Simulation summary

According to PET-OMat-S (machine-learned potential), the Ga3PAs2(11-20) surface (space group P3m1) (t_film = 9.9 Å) has a surface energy of 0.58 J/m2. At the PET-OMAD-S (machine-learned potential) level, ordered Si2.5Ge1.5C (space group I-4m2) (remark: without LO-TO splitting) shows a highest zone-center phonon frequency of 613 cm-1. According to DFT (r2SCAN), ordered In0.5Ga0.5N (space group Cm) has a hole mass (harmonic mean over directions) of 0.273 m_e. At the DFT (r2SCAN) level, Ni substituting for Co in CoTe2 (space group Pnnm) (1 in 8) shows a density of states within about 0.4 eV of the Fermi level of 0.738 states/eV per atom. At the MS2 level, a two-dimensional structure of HfSnS2Se2 (space group P2/m) (1L) (remark: doubtful: it includes the strain energy of another functional's geometry) shows a formation energy of -0.90 eV/atom. According to DFT (PBE), Mn substituting for Ti in C54 TiSi2 (space group Fddd) (1 in 12) has a lattice constant a of 4.770 Å, a lattice constant b of 8.215 Å, a lattice constant c of 8.534 Å, a mean distance from the doped site to its 10 nearest neighbours of 2.628 Å and a change in volume per atom of -1.659 %. At the DFT (PBEsol) level, the MoGeSi(110) surface (space group I4mm) (t_film = 11.5 Å) shows a density of states within about 0.2 eV of the Fermi level of 0.537 states/eV per atom. At the DFT (PBEsol) level, the MnVP2(100) surface (space group Pmn2_1) (t_film = 9.2 Å) (remark: doubtful) shows a work function of 4.56 eV. According to RPBE+D3, a two-dimensional structure of BiSbSeTe2 (space group R3m) (N = 2 layers) (remark: doubtful: differences from other cells or methods may come from unequal k-meshes, smearings or other settings) has a mean electron effective mass of 0.09 m_e. At the MS2 level, the (100) surface of BiPO4 (space group Cmcm) (10.5 Å film) (remark: doubtful: it includes the strain energy of another functional's geometry) shows a surface energy of 0.47 J/m2. At the PET-OMAD-S+D3(BJ) (machine-learned potential) level, Na substituting for Mg in CaMg3O8 (space group R-3) (1 in 12) shows a substitution energy of 3.29 eV. According to DFT (r2SCAN), a two-dimensional structure of ordered MoS1.5Te0.5 (remark: doubtful) has an ionization energy of 6.21 eV. At the DFT (PBEsol) level, Ga2AlBN2P2 (space group Pm) shows a longitudinal speed of sound in a polycrystal of 7.618 km/s, a transverse speed of sound in a polycrystal of 4.362 km/s and an elastic Debye temperature of 607.3 K. At the hybrid DFT (HSE06) level, a two-dimensional structure of ordered ZrSTe0.25Se0.75 (remark: doubtful) shows an electron affinity of 4.85 eV. According to DFT (PBE), the MnNi2Ge2(001) surface (space group Cmcm) (t_film = 4.8 Å) (remark: doubtful) has a density of states within about 0.2 eV of the Fermi level of 1.391 states/eV per atom. At the vdW-DF-cx level, SnPtS4 (space group P2/m) shows a theoretical band gap of 0.62 eV. According to r²SCAN+rVV10, a (10-11) surface slab of Ni3S2 (~12 Å thick) has a work function of 4.73 eV. According to DFT (LDA), a neutral In-on-Sb antisite in zinc-blende InSb (space group F-43m) (32-atom cell) has a mean outward shift of the defect site's first shell of neighbours of -0.059 Å and a largest shift of a host atom of 0.059 Å. According to GFN1-xTB (tight binding), ordered AlAs0.25P0.75 (space group P-43m) has a bulk modulus of 70 GPa. At the GLLB-SC level, the GeTiO4(100) surface (space group Cmmm) (t_film = 16.2 Å) shows a theoretical smallest direct gap of 3.050 eV. At the DFT (PBEsol) level, a neutral V_Mo center (next to 8 Mo) in Mo3Re (space group P4/mmm) (supercell size: 32 atoms) shows a density of states within about 0.4 eV of the Fermi level of 0.815 states/eV per atom. At the PBE0@PBE level, a neutral Se_Te center in ordered WSSe0.5Te0.5 (space group P3m1) (supercell size: 24 atoms) shows a theoretical widest gap near the Fermi level of 1.716 eV and a theoretical gap between filled and empty levels of 1.716 eV. At the DFT (r2SCAN) level, a neutral V_H center (12-fold site) in Sr2H3I (space group P-3m1) (24-atom cell, μi = μi(pure element)) shows a formation energy of 1.05 eV. According to DFT (PBE), the AuCrO2(11-20) surface (space group R-3m) (t_film = 4.6 Å) has a largest spin moment on one atom of 2.730 μB. According to PBE0@PBE, Al6As5P (space group Cm) has a theoretical band gap of 2.73 eV. According to PBE+D3, the Hg3S2Se(010) surface (space group Cm) (t_film = 6.3 Å) has a theoretical band gap of 0.85 eV. At the DFT (r2SCAN) level, a neutral V_Li center in LiGa (space group Fd-3m) (supercell size: 32 atoms) shows a density of states within about 0.4 eV of the Fermi level of 0.064 states/eV per atom. According to DFT (PBEsol), Ni6Al7In2 (space group R3) has a density of states within about 0.4 eV of the Fermi level of 0.300 states/eV per atom. At the DFT (PBEsol) level, the (001) surface of AuTeI (space group P21/c) (14.3 Å film) shows an electron affinity of 4.88 eV. According to MACE-MPA-0+D3(BJ) (machine-learned potential), HfZrTiGeO8 (space group I-4) has an elastic constant C11 of 366.0 GPa, an elastic constant C12 of 163.1 GPa, an elastic constant C13 of 122.2 GPa, an elastic constant C33 of 301.1 GPa, an elastic constant C44 of 38.63 GPa and a highest zone-centre vibration of the computed cell of 745.2 cm⁻¹. At the WC level, Tl3Br2I (space group P-6m2) shows a hole mass (harmonic mean over directions) of 0.301 m_e. At the hybrid DFT (HSE06) level, a neutral S_i center in ordered AlSe0.5S0.5 (space group P-6m2) (supercell size: 72 atoms) shows a theoretical widest gap near the Fermi level of 1.927 eV and a theoretical gap between filled and empty levels of 1.927 eV.